| Formula | Space group | Case | Functional | Computed band gap [eV] |
|---|---|---|---|---|
| Cu5Ni4Co | C2/m | - | HISS | 0.00 |
| Sn4Pb2TeSSe4 | Cmmm | - | WC | 0.00 |
| La2Ni | C2/m | (110) surface, 14.0 Å film | HISS | 0.00 |
| In2PAs(1 0 0) surface | Pca21 | 3.6-Å-thick slab | DFT-r2SCAN | 2.03 |
| Sn2Cu(0 0 1) surface | Pnma | 11.7-Å-thick slab | DFT-HSE06 | 0.00 |
| Sn3Y4La2O2(1 0 1) surface | I4/mmm | 4.6-Å-thick slab | HISS | 0.00 |
| Re2S3Se | P-1 | sheet, 1 layer | N12-SX | 1.84 |
| PuPt | Cmcm | - | DFT (LDA) | 0.00 |
| InAl3Br12 | C2 | - | rev-vdW-DF2 | 2.64 |
| PdFeP(1 0 0) surface | P4/nmm | 10.8-Å-thick slab | DFT-HSE06 | 0.00 |
| BaRhPtIn2 | P4/nmm | - | optB88-vdW | 0.00 |
| GaBa2AsP(1 0 0) surface | Pmmn | 8.6-Å-thick slab | DFT-HSE06 | 1.52 |
| TiS2I2 | C2/m | 2D slab, 3 ML | HSE12s | 1.70 |
| Pt6NbTa | Pmm2 | - | N12 | 0.00 |
| NiNb2(1 0 0) surface | I4/mcm | 12.3-Å-thick slab | HISS | 0.00 |
| HfTiCu | P4/nmm | - | v2-sregTM | 0.00 |